Calculated properties

CuAg$_2$PSe$_4$ (I$\bar{4}$, No. 82) / LDA / E$_f$: -0.1 eV atom⁻¹
Zn$_2$GeO$_4$ (I$\bar{4}$2m, No. 121) / LDA (remark: doubtful: it includes the strain energy of another functional's geometry) / E$_f$: -1.8 eV atom⁻¹
LiS8 (C2/m) / HSE06+D3(BJ) / E$_f$: -0.2 eV atom⁻¹
BeAgAs (P6$_3$/mmc, No. 194) / PBEsol / E$_f$: 0.1 eV atom⁻¹
orthorhombic PbO / r²SCAN+rVV10 / E$_f$: -1.3 eV atom⁻¹ [measured: formation enthalpy = -218.1 kJ/mol (massicot, 298.15 K)]
Ga3AlBSb5 (Imm2) / r2SCAN / E$_f$: 0.0 eV atom⁻¹
InLa$_2$Si$_2$ (Immm, No. 71) / r²SCAN+rVV10 / E$_f$: -0.7 eV atom⁻¹
LuScCs$_2$S$_4$ (P$\bar{3}$m1, No. 164) / PET-MAD-S 1.6+D3(BJ) (machine-learned potential) / E$_f$: -2.1 eV atom⁻¹
HgBeZn2S4 (R3m) / PBEsol / E$_f$: -0.7 eV atom⁻¹
SnAlPt (F$\bar{4}$3m, No. 216) / PET-OMat-S (machine-learned potential) / E$_f$: -0.6 eV atom⁻¹
ordered Ge$_{0.625}$Si$_{0.375}$ (Pm, No. 6) / MACE-MPA-0 (machine-learned potential) / E$_f$: 0.0 eV atom⁻¹
RbLi2ScP2 (P-3m1) / SG4 / E$_f$: -0.8 eV atom⁻¹
Ru3As7P5 (P1) / mBEEF (remark: doubtful: it includes the strain energy of another functional's geometry) / E$_f$: -0.3 eV atom⁻¹
Bi$_2$Mg$_6$N (Fm$\bar{3}$m, No. 225) / rev-vdW-DF2 / E$_f$: -0.4 eV atom⁻¹
PbHg4S5 (Imm2) / r2SCAN / E$_f$: -0.3 eV atom⁻¹
HgB$_2$Si$_8$N$_8$ (P$\bar{3}$m1, No. 164) / optPBE-vdW / E$_f$: 1.1 eV atom⁻¹
ordered Mg$_{0.75}$Hg$_{0.25}$S$_{0.75}$Te$_{0.25}$ (Pmm2, No. 25) / PET-MAD-S 1.6 (machine-learned potential) / E$_f$: -1.2 eV atom⁻¹
In2AlGaS6 (P1) / r2SCAN / E$_f$: -0.9 eV atom⁻¹
Mg2CdZnSe4 (Cm) / PBEsol+D3(BJ) (remark: doubtful: it includes the strain energy of another functional's geometry) / E$_f$: -0.8 eV atom⁻¹
ordered SrPdSb$_{0.75}$As$_{0.25}$ (Imm2, No. 44) / r²SCAN+rVV10 / E$_f$: -1.0 eV atom⁻¹
ScTaTi2P2 (I4mm) / r²SCAN+rVV10 / E$_f$: -1.1 eV atom⁻¹
Cu$_3$La$_4$Ge (Pmm2, No. 25) / PBEsol / E$_f$: -0.3 eV atom⁻¹
Cd$_3$S$_2$Se (Cmc2$_1$, No. 36) / r²SCAN-L / E$_f$: -0.8 eV atom⁻¹
Sn$_8$AgCuPd$_2$ (I4/mmm, No. 139) / OFR2 (remark: doubtful: it includes the strain energy of another functional's geometry) / E$_f$: -0.1 eV atom⁻¹
VCuAuAgTe$_4$ (P222, No. 16) / PET-MAD-S 1.6 (machine-learned potential) / E$_f$: -0.2 eV atom⁻¹
In2GaAl3As6 (P3m1) / LDA (remark: doubtful: it includes the strain energy of another functional's geometry) / E$_f$: -0.3 eV atom⁻¹
BiPdCa (F$\bar{4}$3m, No. 216) / PET-OMAD-S (machine-learned potential) / E$_f$: -0.7 eV atom⁻¹
ZnCo$_3$C (Pm$\bar{3}$m, No. 221) / LDA / E$_f$: -0.1 eV atom⁻¹
Ni$_2$TaP$_2$ (P$\bar{3}$m1, No. 164) / HSE06 / E$_f$: -0.7 eV atom⁻¹
Mg$_2$SrAs$_2$O$_8$ (R$\bar{3}$, No. 148) / r²SCAN+D3(BJ) / E$_f$: -2.4 eV atom⁻¹
BaSn3Pd (I4mm) / LDA (remark: doubtful: it includes the strain energy of another functional's geometry) / E$_f$: -0.7 eV atom⁻¹
Pb3S2Se (C2/c) / r²SCAN+rVV10 / E$_f$: -0.7 eV atom⁻¹